4H-SiC, substitutional chlorine on the carbon site neighboring a carbon monovacancy, hh configuration (hexagonal C site + hexagonal C site), total magnetic moment 0 μB for q = +1 and 1 μB for q = 0
functional: HISS
remark: such values missed their lab check
vertical PL energy, conduction band electron captured by the defect at q = +1: 0.16 eV
optical ionization energy (vertical) for electron detrapping from charge 0: 1.56 eV
classical (Franck-Condon) emission energy for radiative hole capture at charge 0: 2.12 eV
vertical optical transition energy for hole ionization at q = +1: 3.52 eV

iron–rhenium neutral-atom pair in isolation, lowest state identified, negative values mean the rhenium end is negative
functional: scalar-relativistic r²SCAN
dipole moment at a separation of 0.3 Å: -0.10 D
dipole moment at a separation of 0.35 Å: 0.79 D
dipole moment at a separation of 0.4 Å: -1.97 D
dipole moment at a separation of 0.45 Å: -0.13 D
dipole moment at a separation of 0.5 Å: -0.79 D
dipole moment at a separation of 0.6 Å: 5.16 D

monoclinic HfO2 (space group P21/c), C on O's site, in its lowest form at each charge
functional: DD-r²SCAN
remark: the supercell may bias an open shell's anisotropy; not checked against measurements
change in formation energy per unit tensile biaxial strain in the (001) plane for charge state +1 with the Fermi level at the valence band maximum: -91 meV/%
formation energy change per unit tensile strain under [100] uniaxial stress, q = +1, E_F at the valence band maximum: -14 meV/%

wurtzite AlN, substitutional palladium on the aluminum site, most stable configuration of each charge state
functional: r²SCAN
remark: not checked against measurements
relaxation volume (charge state +1, electron reservoir at the VBM): 5.7 Å^3
charge-state +1 relaxation volume, Fermi level pinned to the conduction band edge: 12.4 Å^3
change in formation energy per unit tensile biaxial strain in the (001) plane for charge state +1 with the Fermi level at the valence band maximum: -103 meV/%
formation energy change per unit tensile strain under [100] uniaxial stress, q = +1, E_F at the valence band maximum: -37 meV/%

AlH2(N(CH3)3) adsorbed on Al-terminated γ-TiAl(110)
functional: optB88-vdW//rev-vdW-DF2
remark: the same calculation in rev-vdW-DF2 missed its lab check
formation energy referenced to solid Al and gas-phase CH4, NH3 and H2: 0.88 eV

RuAl(110) (clean surface), surface Ru atom (bonded to 6 Al and 4 Ru, and to F of the adsorbate; level with the adsorbate-free surface's top heavy atom) beside intact adsorbed MoF6, adsorbate coverage of 1.00 per nm²
functional: PBEsol ΔSCF on r²SCAN+rVV10 geometries
remark: its lab check passed, but had no case like this; partly dissociated, with a bond stretched by over 18%; at best metastable, as a reacted form is lower
binding energy offset of the ruthenium 3d5/2 photoemission peak from the substrate's own peak: -0.03 eV

antipolar orthorhombic HfO2 (space group Pbca) with substitutional yttrium at 6.25% of cation sites, charge-compensating vacancies at 1.56% of O sites and uncompensated vacancies at another 3.12% of O sites, σ = 0, single SQS configuration, Hf30Y2O61
functional: PBEsol
remark: not checked against measurements
shortest axis of the pseudocubic unit cell: 5.021 Å
second-longest pseudocubic lattice parameter: 5.044 Å
longest pseudocubic lattice parameter: 5.232 Å

NH/Ir(211)
functional: rev-vdW-DF2
remark: this method missed its lab check
E_f (vs. NH3(g), H2(g)): -0.43 eV

neutral complex [WO2(C2H4O2)2(OH)2] in water, distorted octahedral, singlet, ligand bound by 2 carboxyl O, protonated at carboxyl O ×2; ligand, in any protonation state: acetate
functional: B3LYP-D4/C-PCM with no outer waters
W–O(carboxyl) bond length: 2.314 Å
tungsten–oxo bond distance: 1.731 Å
smallest W–O bond length to a hydroxido ligand: 1.976 Å
W–OH bond length (max): 1.984 Å

Co (space group #194), freestanding [2-1-10]-oriented nanowire, 1.27 nm in diameter,, 30 atoms/cell
functional: RPBE on rescaled PBEsol geometries
remark: not checked against measurements
E − E_bulk per atom at 0 K: 0.466 eV atom⁻¹
excess energy per unit nominal surface area at 0 K: 2.18 J/m^2

amorphous organosilicate dielectric (SiCOH) averaging 0.33 methyl groups per silicon atom (simulated as Si30C10O55H30), reaction Si-CH3 + HCl → Si-Cl + CH4 of one molecule with one Si-CH3 bond, single site chosen for a low-energy transition state: bond length 1.84 Å, Si under attack with 3 O and 1 C neighbors, departing C with 3 H and 1 Si neighbors and angles to the bond of 111°, 111° and 111°
functional: PBE0-D3(BJ) on r²SCAN+rVV10 geometries
remark: the glass is a bond-switching model
calculated E_g (Γ point, unreacted cell without the molecule): 7.95 eV
calculated E_g (supercell, Γ, pre-reaction complex): 7.98 eV
calculated E_g (Γ point, TS): 6.37 eV
calculated zone-center band gap of the reacted supercell: 8.07 eV

corundum (Al2O3), substitutional sulfur on the oxygen site, charge 0, atom: O with 4 Al at 1.83 to 2.09 Å, 2.7 Å from the defect
functional: r²SCAN
O Bader charge q (ground state): -1.67 e
Bader charge difference Δq of O (defective minus pristine crystal): 0.00 e

MgZn2-type Pb2K
functional: r²SCAN
unit-cell parameter a: 6.707 Å
c: 10.852 Å
observed: a = 6.66, c = 10.76 Å (C14, 298 K, X-ray powder diffraction)

bare MgO(100), C atom (in C2H3O2; bonded to 2 O and C) of reacted acetic acid (split into C2H3O2 (on Mg) and H (on O)), coverage 0.71 per nm²
functional: r²SCAN ΔSCF on r²SCAN+rVV10 geometries
remark: other products may be lower; less sure, as electrons probably drifted into a level that the hole pulls down
C 1s XPS peak position on a binding-energy scale zeroed at the adsorbate-free surface's vacuum level and calibrated with one measured line: 292.84 eV

wurtzite AlN alloyed with Li and Ti at 8.33% and 16.7% of the cation sites, respectively, σ = 0, single SQS configuration, Al36Ti8Li4N48
functional: r²SCAN+rVV10
remark: this method missed its lab check
ion-clamped dielectric constant perpendicular to c: 4.96
optical dielectric constant along the c-axis: 5.25

ferroelectric LiNbO3 (space group R3c), Cl on O's site
functional: DD-RSH-CAM
Cl–Li nearest-neighbour bond length for charge +1: 2.22 Å
off-center displacement of Cl (charge state +1): 0.34 Å
Cl–Li nearest-neighbour bond length for charge 0: 2.22 Å
off-center displacement of Cl (charge state 0): 0.34 Å

gaseous VS, name: vanadium monosulfide
functional: ωB97M-V//ωB97X-D3(BJ)
remark: not checked against measurements; a ground state's spin is unsure; spin-contaminated
AEA: 1.36 eV
E(neutral) − E(anion) at the anion's equilibrium geometry: 1.41 eV

monoclinic (P21/c) HfO2 with Y on 18.8% of the cation sites and compensating vacancies on 4.69% of the O sites, stress-free, one quasi-random Hf26Y6O61 cell
functional: HSE06 on r²SCAN+rVV10 geometries
remark: not checked against measurements; the polar phase is strongly distorted
energy referenced to the polar Pca21 structure: -25.5 meV per formula unit

Si(100)-(2×1) with two Cl per dimer, one on each dimer atom, reaction Cl* + SiMe3(NMe2) → NMe2* + SiMe3Cl (SiMe3(NMe2) = (dimethylamino)trimethylsilane), supercell area 1.18 nm², p_gas = 10 Pa
functional: transition-state theory on rev-vdW-DF2//r²SCAN+rVV10
remark: this method missed its lab check on sticking probabilities; a higher saddle may lie on the way
Arrhenius activation energy for reaction from the adsorbed state (250 °C): 1.88 eV
log10[k(250 °C)/s⁻¹] for the adsorbed precursor state reacting: -9.3
common logarithm of the rate coefficient for the reverse process (per second) at 250 °C: -9.3
log10 of the reactive sticking probability at 250 °C: -23.0

Si-Sn bond oxidation in an aqueous medium with HO2⁻ as the oxidant (SiGeSn represented by a SiF3-SnH3 cluster), 3 further explicit waters, etchant at 1 mol/L, a second alternative to the lowest path found, multistep oxidation
functional: LC-ωPBE-D3(BJ)/SMD//B3LYP-D4
remark: this method missed its lab check; rough, as a constrained structure stands in for a saddle
Gibbs free energy of activation ΔG‡ at 25 °C for the greatest climb from the reactants or any previously reached minimum: 62.6 kJ/mol

perovskite-phase SrTiO3 with Na occupying 1 of the Sr sites and F occupying 1 of the O sites in 4 formula units, most stable configuration found, fully relaxed, monoclinic Cm, pseudocubic a ≤ b ≤ c
functional: LDA
remark: the same calculation in r2SCAN+rVV10 missed its lab check; the cell is polar, so this may be a frozen ferroelectric's response; omits the quantum motion that keeps real SrTiO3 non-polar
polar soft-mode frequency ω_SM along a: 151 cm^-1
soft-mode frequency (E ∥ b): 65 cm^-1
polar soft-mode frequency ω_SM along c: 218 cm^-1
soft-mode fraction of the ionic dielectric constant along a: 0.11
soft-mode fraction of the ionic dielectric constant along b: 0.39
fractional soft-mode contribution to ε_ion along c: 0.43

the reaction NH3* → NH2* + H* on Ru(0001) precovered with 11.8 O per nm², 1.02 nm² cell
functional: RPBE//rev-vdW-DF2
remark: any barrier to entering the layer is left out
E_TS relative to the gas-phase reactant: 0.96 eV

RhCl(CO)2* + Al* → Rh(CO)2* + AlCl* on Rh(211)
functional: r²SCAN+rVV10//rev-vdW-DF2
remark: the same calculation in rev-vdW-DF2 missed its lab check; a lower path, on which other bonds change too, may exist; the slab's lower magnetic state isn't used
activation barrier with respect to the separately adsorbed reactants: 0.38 eV

monoclinic (P21/c) ZrO2 with Y on 6.25% and Si on 3.12% of cation sites and compensating vacancies on 1.56% of O sites, σ = 0, single SQS configuration, Zr29Y2SiO63
functional: r²SCAN+rVV10
remark: not checked against measurements
B_VRH: 195 GPa
shear modulus (Voigt–Reuss–Hill average): 74 GPa

amorphous In-Ga-O with In:Ga = 1:2, O atom (bonded to 1 In and 3 Ga; 3.58 Å from the defect) at an O vacancy (charge 0; the missing O was bonded to 1 In and 2 Ga; nearest metals Ga at 1.6 Å, Ga at 1.7 Å, In at 2.2 Å, In at 3.3 Å and Ga at 3.5 Å)
functional: HSE06 on r²SCAN geometries
remark: such values missed their lab check; a learned potential made the glass
oxygen-17 quadrupolar coupling C_Q: 4.89 MHz

substitutional Al on the Hf site with a paired O vacancy at the 180° domain boundary on the (100) plane in polar Pca2₁ Hf0.5Zr0.5O2, with the tetragonal pattern reversed and the polar layers in register, cations ordered in planes that alternate along c, charge +1, defect at (0, 0, 0) and (0.25, -0.25, -0.25) of the non-polar parent's cell, 3-fold O site, one defect per 51 Å² of wall, wall moving with oxygen crossing the cation plane
functional: PBEsol on r²SCAN+rVV10 geometries
remark: not checked against measurements
barrier to domain-wall motion in the defect-free reference, same wall area: 0.116 eV

reaction MoH2Cp2* → MoHCp2* + H* on Mo(110) precovered with 1.1 (Cp) per nm², simulation cell of 1.75 nm² in the surface plane
functional: harmonic transition-state theory on rev-vdW-DF2
remark: this method missed its lab check on clean surfaces' barriers; the barrier may be far too high, as the path may not begin at the reactant's lowest pose; only an estimate, as no saddle converged; may be too fast, as any rise to the separated fragments isn't counted
log10 γ (reaction probability per gas-phase collision with the surface, no blocking by the layer, 300 °C): 0.0

sphalerite (ZnS), substitutional arsenic on the sulfur site
functional: HSE06
As–S nearest-neighbour bond length for charge +2: 2.29 Å
off-center displacement of As (charge state +2): 0.61 Å
As–Zn nearest-neighbour bond length for charge +1: 2.43 Å
off-center displacement of As (charge state +1): 0.08 Å
As–Zn nearest-neighbour bond length for charge 0: 2.37 Å
off-center displacement of As (charge state 0): 0.07 Å

dissociative electron attachment to gas-phase CF3OCH3 forming OCH3⁻ and CF3, parent molecule: methyl trifluoromethyl ether
functional: CCSD(T)//ωB97X-D3(BJ)
remark: not checked against measurements
0 K thermochemical threshold energy: 2.97 eV

isolated V atom on a suspended pristine 1H-WSe2 monolayer
functional: RPBE on r²SCAN+rVV10 geometries
remark: not checked against measurements; the top is a crossing of two electronic states; a trap on the path costs more to leave; assumes that the spin changes freely
through-plane migration barrier across the sheet from the landing site: 1.20 eV

an extra Al atom in amorphous MgAl2O4, charge 0, mean over cells
functional: r²SCAN
remark: not checked against measurements; a learned potential made the glass; charge or spin leaves the guest in some cells
overall barrier to travel 10 Å from the most stable position: 2.31 eV

Ag on W's site in amorphous WN, mean over sites
functional: PBEsol on r²SCAN geometries
remark: not checked against measurements; a learned potential made the glass; some hops differ from the host atom's; only 2 sites gave a value; sites were chosen for an easy hop of the host's atom
E_a(vacancy hop) − E_a(W self-hop), from barrier difference minus vacancy binding: -1.10 eV